Calculations on ScTiZn2 (P4/mmm) with DFT (r2SCAN) yield a minimum Ti–Zn interatomic distance of 2.74 Å and a minimum Sc–Zn interatomic distance of 2.87 Å. With r2SCAN shifted to the HSE06 gap, we obtain for triclinic Ba₂V₂O₇ (P-1, no. 2) a n(589 nm) at 20° from c of 1.97, a refractive index at 589 nm for light polarized at 58° to a of 2.01 and a refractive index n at 32° from [010] (λ = 589 nm) of 2.04.